compound & case & theory & remark & segregation energy from a substitutional site in bulk RuAl (negative if bound) (most stable site) [eV] \\
\hline
Ti_Al substitutional defect at the Σ7 (321)[$\bar{1}$11] symmetric tilt GB in RuAl (CsCl type) & one solute atom per 1.00 nm² & GGA-PBEsol & not checked against measurements & 0.05 \\